When Pd(111) on HfO2(001) (tetragonal zirconia structure) is calculated with r2SCAN+rVV10, the spacing is 2.01 Å.